A neutral Sn-on-Hg antisite defect (Sn_Hg) in Cu2HgSnS2Se2 (C2) (cell size N_atoms = 32) was studied in r²SCANh, where its computed max. energy gap near EF equals 0.457 eV and its computed HOMO-LUMO energy gap ΔEHL equals 0.457 eV.